DFT results

* cleavage of acac* into CH<sub>3</sub>C(O)CHC(CH<sub>2</sub>)O* and H* on Al/Sc-terminated Al<sub>3</sub>Sc(111), acac: acetylacetonate: harmonic transition-state theory on RPBE//rev-vdW-DF2 log10 of the forward rate constant in s⁻¹ at 200 °C 2.4, log10 of the forward rate constant in s⁻¹ at 300 °C 4.2, log10 of the forward rate constant in s⁻¹ at 400 °C 5.4, log10 of the site-normalized backward rate constant in s⁻¹ at unit coverages, 300 °C 5.2